## Li2TaPO6 in R-3
PET-OMAD-S (machine-learned potential) results
volume: 8.9 Å³ per atom

## TaSSe in P-3m1, P-3m1 order with 25% unlike pairs
PBE+D3(BJ) results
volume: 19.8 Å³ per atom

## ZrSnSe2Te2, 2D sheet
r2SCAN results
remark: doubtful
electron work function: 5.66 eV

## CoNiZnSn in P4mm, (001) biaxial strain, ε = -2.4%
PBE results
density of states N(E) averaged over approximately E_F ± 0.2 eV: 0.557 states/eV per atom
spin polarization around the Fermi energy: -4.48 %
maximum spin magnetic moment on a single atom: 0.695 Bohr magnetons
total energy per atom referenced to zero strain: 8.763 meV/atom
mean in-plane normal stress in the tension-positive convention: -3.700 GPa

## MnGaAlSe4, 2D sheet
PBE results
length of lattice vector a: 3.889 Å
⟨d_NN⟩: 2.461 Å
vertical height h between the lowest and highest atoms: 9.809 Å

## Hf2ZrS6 in C2/m, (001) biaxial strain, ε = +1%
PBE+D3(BJ) results
remark: doubtful
CBM effective mass: 0.63 m₀

## V6AsN2 in P312
LDA results
ΔH_f: -0.68 eV per atom

## Mg2Bi in I4/mmm
LDA results
volume: 24.6 Å³ per atom

## ordered Si0.5Sn0.5 in P-6m2
PBEsol results
ΔH_f: 0.13 eV per atom

## CoNi3Si4 in Pm
SevenNet-l3i5 (machine-learned potential) results
volume: 12.1 Å³ per atom

## In6SbAs5 in P3m1, uniaxially strained by -2% along [0001]
PBE results
volume: 30.2 Å³ per atom

## ordered Sn0.2Si0.8C in R3m
PBE results
calculated direct band gap: 2.582 eV

## LuBiTi2O6 in P4/mmm
LDA results
length of lattice vector a: 3.817 Å
lattice parameter c: 7.821 Å
density: 8.389 g/cc
⟨d_NN⟩: 2.057 Å
smallest first-neighbour distance of oxygen: 1.878 Å
largest O–ligand distance in the first coordination shell: 2.033 Å

## K2VNbO6 in P4/mmm, under 10 GPa
PET-MAD-S 1.6 (machine-learned potential) results
volume: 11.3 Å³ per atom

## Ru6PdNiSi4 in Pm, (001) biaxial strain, ε = -0.75%
PBE results
density of states N(E) averaged over approximately E_F ± 0.4 eV: 0.806 states/eV per atom
total energy per atom referenced to zero strain: 1.385 meV/atom
mean in-plane normal stress in the tension-positive convention: -2.169 GPa

## VCo2NiSi8 in P4/mmm, at 4 GPa
LDA results
density of states N(E) averaged over approximately E_F ± 0.4 eV: 0.456 states/eV per atom

## GaAl5P6 in Pmm2
GFN1-xTB (tight binding) results
volume: 21.6 Å³ per atom

## BaSrTi2O6 in P4/mmm
PET-OMAD-S (machine-learned potential) results
volume: 12.2 Å³ per atom

## NbMoSe2Te2, 2D sheet, in-plane strain: +3%, biaxial
LDA results
density of states N(E) averaged over approximately E_F ± 0.2 eV: 0.520 states/eV per atom

## tetragonal MgF2, (001) biaxial strain, ε = +1%
PBEsol results
calculated direct band gap: 6.845 eV
observed: unstrained MgF2 (P42/mnm): optical gap = 11.8 eV (single crystal)

## Pt2InBi in Pmn21
PBEsol results
volume: 19.9 Å³ per atom

## HfPtSSe3, sheet
PBEsol results
remark: doubtful
ionisation energy: 5.37 eV

## Sr2NbTiO6 in P4/mmm, uniaxially strained by -0.8% along [001]
PBE results
density of states N(E) averaged over approximately E_F ± 0.2 eV: 0.206 states/eV per atom
total energy per atom referenced to zero strain: 0.834 meV/atom
tension-positive uniaxial stress: -2.388 GPa

## Sr4CuCoN4 in C2/m
PBEsol results
remark: doubtful: the gap is so narrow that the bands may be crossed or inverted
calculated direct band gap: 0.142 eV

## K2S in Fm-3m
r2SCAN+D3(BJ) results
calculated E_g: 2.82 eV

## FeMn in P4/mmm
PBEsol results
remark: doubtful
density: 9.126 g/cc
⟨d_NN⟩: 2.421 Å
length of lattice vector a: 2.421 Å
lattice parameter c: 3.438 Å
mean distance between the manganese site and the 12 closest atoms: 2.425 Å

## TiMoN2 in P-3m1
PBE results
volume: 9.9 Å³ per atom

## Li3VO4 in Pmn21, under 12 GPa
PBEsol results
largest V–ligand distance in the first coordination shell: 1.726 Å
volumetric change: -16.68 %

## Al2PSb in R3m, at 4 GPa
PBEsol results
volume: 23.2 Å³ per atom

## CuGaSiO4 in Cc, (001) biaxial strain, ε = +3%
PBE results
remark: doubtful
directionally averaged hole effective mass (harmonic mean): 2.853 m₀

## Ru3IrO8 in Cmmm, -1% biaxial strain in the (010) plane
MACE-MPA-0 (machine-learned potential) results
volume: 10.9 Å³ per atom

## ordered Si0.5Ge0.5 in P21/m, (001) biaxial strain, ε = +2%
GFN1-xTB (tight binding) results
frequency of the lowest Γ-point optical mode (negative values denote imaginary frequencies): 71.51 cm-1